{"compound": "Fm-3m InTe(111) on R-3m Bi2Te2Se(0001), fit 2", "method": "r2SCAN+rVV10", "remark": "this method failed a lab check: work of separation", "work of separation [J/m^2]": 0.313}